Cu2Cd Laves phase [P63/mmc] / DFT-PBE / D(E) averaged from about 0.4 eV below to about 0.4 eV above EF: 0.356 states/eV per atom
BN [P-6m2], sheet, 1 layer / DFT-HSE06 / ionization potential (IP): 6.57 eV